Simulation summary

We ran r2SCAN+rVV10 on F-43m CdTe(100) on P21/c TaON(11-1) and found that its work of interfacial separation is 0.446 J/m², its minimum atom–atom distance between film and substrate is 2.34 Å and its dipole potential step across the interface is 0.347 eV. When MnCo3Ge2 in P-3m1, No. 164 is calculated with r2SCAN, the volume per atom is 11.7 Å³/atom.